formula; symmetry; system; theory; d_min(Hf–Sb), q = +1 [Å]; distance of the Hf atom from the lattice site, charge +1 [Å]; d_min(Hf–Ga), q = 0 [Å]; distance of the Hf atom from the lattice site, charge 0 [Å]; d_min(Hf–Ga), q = -1 [Å]; distance of the Hf atom from the lattice site, charge -1 [Å]
zinc-blende GaSb; F-43m; Hf dopant on a Ga site; r2SCAN+rVV10; 2.77; 0.18; 2.79; 2.45; 2.76; 2.48